Calculated properties

Compound	Symmetry	Theory	Remark	Result
IrPtCu2	R-3m	r2SCAN meta-GGA	-	N_5d(E_F) of Ir in states/(eV·Ir atom) 1.69; N_5d(E_F) of Pt in states/(eV·Pt atom) 0.75; N_3d(E_F) of Cu in states/(eV·Cu atom) 0.36
monoclinic Na2PbTcCl8	P2/m	r2SCAN+rVV10	-	[101] hole mass 0.33 m_e; hole effective mass along the b axis 18 m_e
triclinic NaEu(C2O4)(SO3)·3H2O	P-1	r2SCAN+rVV10	-	elastic stiffness constant C11 70.5 GPa; elastic stiffness constant C12 15.1 GPa; elastic stiffness constant C13 12.0 GPa; elastic stiffness constant C22 71.5 GPa; elastic stiffness constant C23 32.4 GPa; elastic stiffness constant C33 78.8 GPa
orthorhombic Ca2MgIr2	Immm	r2SCAN meta-GGA	-	elastic shear modulus 33.1 GPa; modulus of elasticity 87.4 GPa; transverse contraction ratio 0.32; theoretical density 7.57 g/cm^3; bulk modulus (K) 77.5 GPa; universal anisotropy index (5G_V/G_R + K_V/K_R − 6) 0.59
rhombohedral Na3Sc3VO8	R-3m	r2SCAN+U	-	net magnetization 0.064 T
ErNbO4	C2/c	r2SCAN meta-GGA	4f levels left out	pressure derivative of the band gap -3.1 meV/GPa; calculated volumetric deformation potential of the energy gap 0.50 eV; bulk modulus (K) 159 GPa
hexagonal molybdenum sulfide selenide (MoSeS)	P-6m2	r2SCAN+rVV10 shifted to the HSE06 gap	-	refractive index extrapolated to infinite wavelength 3.58; optical permittivity ε_opt 12.8; refractive index at a wavelength of 589 nm 4.63; zero-frequency electronic birefringence Δn(0) 0.791; Δn(589 nm) 1.762; direct optical absorption onset E_onset at 1 μm⁻¹ 1.83 eV
LaAgAl6	P4/mmm	r2SCAN meta-GGA	-	mean Bader atomic volume of lanthanum 24.0 Å3; mean Bader atomic volume of silver 29.7 Å3; mean Bader atomic volume of aluminum 17.6 Å3
rhombohedral In2Ta3S6	R32	r2SCAN meta-GGA	-	nearest-neighbour bond length d(Ta–S) 2.47 Å; nearest-neighbour bond length d(In–S) 2.84 Å
tetragonal La2Rh4PdSn3	P-4m2	r2SCAN meta-GGA	-	number of electrons in occupied 4d states per Pd atom 9.3; occupied Pd 4d band centre relative to E_F -2.84 eV; number of electrons in occupied 5s states per Sn atom 1.3; occupied Sn 5s band centre relative to E_F -7.89 eV; number of electrons in occupied 5p states per Sn atom 2.6; occupied Sn 5p band centre relative to E_F -3.05 eV
cubic Co2VGe	Fm-3m	r2SCAN meta-GGA	-	L* 79; CIELAB a* -4; b* coordinate in CIELAB colour space -8; CIELAB chroma C* 9
tetragonal Ni9Zn2Al	P4/mmm	r2SCAN meta-GGA	-	optical dielectric constant (real part, 633 nm) -11; imaginary part of the dielectric function at 633 nm 21